{"formula": "Ag2HgSF2", "sg": "Cmcm", "xc": "r2SCAN meta-GGA", "mean Bader charge on silver atoms [e]": 0.60, "mean Bader charge on mercury atoms [e]": 0.79, "mean Bader charge on sulfur atoms [e]": -0.48, "mean Bader charge on fluorine atoms [e]": -0.75}
{"formula": "Cu3TiCl2F6", "sg": "P-1", "xc": "r2SCAN+U", "mean Bader charge on copper atoms [e]": 0.90, "mean Bader charge on titanium atoms [e]": 2.59, "mean Bader charge on chlorine atoms [e]": -0.55, "mean Bader charge on fluorine atoms [e]": -0.70}
{"formula": "Na4PbSi2Se6", "sg": "C2", "xc": "r2SCAN+rVV10", "mean Bader charge on sodium atoms [e]": 0.86, "mean Bader charge on lead atoms [e]": 0.98, "mean Bader charge on silicon atoms [e]": 1.68, "mean Bader charge on selenium atoms [e]": -1.30}
{"formula": "Zr3Ga", "sg": "I4/mmm", "xc": "r2SCAN meta-GGA", "mean Bader charge on zirconium atoms [e]": 0.49, "mean Bader charge on gallium atoms [e]": -1.48}